Calculated properties

Within hybrid DFT (HSE06), orthorhombic TiSi (Cmmm) is found to have a density of states within about 0.2 eV of the Fermi energy of 0.396 states/eV per atom and a ⟨v_F⟩ of 5.366 10⁵ m/s.
tetragonal Sc4Ru3Fe (I4/mmm) was studied in MACE-MPA-0 (machine-learned potential), where its elastic tensor component C44 equals 40.75 GPa, its ν (Hill average) equals 0.325, its polycrystalline P-wave velocity equals 5.421 km s⁻¹, its transverse acoustic velocity v_T in polycrystalline form equals 2.758 km s⁻¹ and its θ_D from the mean sound velocity equals 361.6 K.
cubic ordered TaPtAl0.75In0.25 (P-43m) was studied in TASK, where its calculated bandgap equals 1.04 eV.
Within PBEsol+DMFT, the (11-20) surface of rhombohedral CsCrSe2 (R-3m) (thickness t = 9.6 Å) is found to have a largest screened d-shell local moment in the paramagnetic phase of 3.291 μB and a highest instantaneous on-site magnetic moment of the d electrons of 3.480 μB.
The (11-20) surface of trigonal LaMnSbO6 (P312) (thickness t = 5.1 Å) was studied in hybrid DFT (HSE06), where its γ_surf equals 1.15 J m⁻².
Within DFT (LDA), the (100) surface of orthorhombic In3SbTe2 (Immm) (thickness t = 8.6 Å) is found to have an E_vac − E_F of 4.67 eV.
monoclinic ordered Hf0.5Ti1.5N2Se (Cm) was studied in PET-OMat-S (machine-learned potential), where its bulk modulus B equals 144 GPa.
tetragonal LaYGa2 (I4/mmm) was studied in DFT (PBEsol), where its calculated bandgap equals 0.00 eV.